Calculated properties

Crystal; Case; Method; Hirshfeld charge of the Sb atom (in the top atomic layer, without that site's H) [e]
hydrogen-terminated Si(001)-2×1 surface with an in-plane strain of −3.0%; neutral Sb atom on Si's site, 2.22 nm² cell; r²SCAN+rVV10; 0.07